DFT results

monoclinic Ni2GeF8 (C2/m) by r2SCAN+U -> me* 5.80 m_e